Task: estimate the DFT (r2SCAN) result for La2In2N3F3 (space group Pm) (on the lattice of La2Y2N3F3).
Answer: theoretical energy gap 1.63 eV

Q: What does GW (G₀W₀@PBE) give for GaAlAsSb (space group R3m)?
A: The theoretical energy gap is 1.11 eV.

Task: estimate the r²SCAN+SOC result for cubic LiI (at 2 GPa).
Answer: theoretical energy gap 4.65 eV
Measurements on LiI (NaCl structure, Fm-3m) at ambient pressure find a band gap of 6.1 eV.

Q: What does HSE06@PBE give for Si3CO8 (space group C2/m)?
A: The theoretical energy gap is 5.27 eV.

Q: What does HSE06@PBE give for InAlO3 (space group R32) (+0.75% uniaxial strain along [1-100])?
A: The theoretical energy gap is 4.12 eV.

Q: What does DFT-LDA give for cubic BaSnO3 (space group Pm-3m) (started as R3m)?
A: The theoretical energy gap is 0.33 eV.
When it is measured, the band gap is 3.1 eV (perovskite).

Task: estimate the rev-vdW-DF2 result for BiTaSe4 (space group P-6m2) (+3% biaxial strain in the (0001) plane, other dimensions held).
Answer: theoretical energy gap 0.00 eV

Task: estimate the DFT-LDA result for In6PAs5 (space group Cm) (-1.5% biaxial strain in the (100) plane).
Answer: theoretical energy gap 0.00 eV

Q: What does DFT (PBEsol) give for In2Ga3Sc3N8 (space group Pm)?
A: The theoretical energy gap is 1.32 eV.

Q: What does WC give for Pb2ZrTiO6 (space group P4/mmm) (on the lattice of Ba2ZrTiO6)?
A: The theoretical energy gap is 2.18 eV.

Q: What does vdW-DF give for MnSe (space group R-3m) (-1% biaxial strain in the (0001) plane)?
A: The theoretical energy gap is 0.66 eV.
In the lab, unstrained MnSe (NaCl type, Fm-3m) shows a band gap of 2.5 eV.

Q: What does PW91 give for Ni4AuCuSn2 (space group R-3m) (+4.5% biaxial strain in the (0001) plane)?
A: The theoretical energy gap is 0.00 eV.

Q: What does DFT (PBEsol) give for Pb2SiSe4 (space group P21/c) (-0.75% biaxial strain in the (001) plane)?
A: The theoretical energy gap is 1.38 eV.

Task: estimate the DFT (r2SCAN) result for RuIrO4 (space group P21/c) (-1.5% biaxial strain in the (001) plane).
Answer: theoretical energy gap 0.00 eV

Q: What does vdW-DF2 give for TaAg (space group Cmmm)?
A: The theoretical energy gap is 0.00 eV.

Task: estimate the HSE06@PBE result for YAl7N8 (space group P3m1).
Answer: theoretical energy gap 3.81 eV